{"formula": "AuYBaTeSe2", "sg": "Cmcm, no. 63", "xc": "r²SCAN+rVV10", "remark": "elastically unstable", "elastic constant (C11) [GPa]": 105, "elastic constant (C12) [GPa]": 36.2, "elastic constant (C13) [GPa]": 15.9, "elastic constant (C22) [GPa]": 63.3, "elastic constant (C23) [GPa]": 22.5, "elastic constant (C33) [GPa]": 81.7}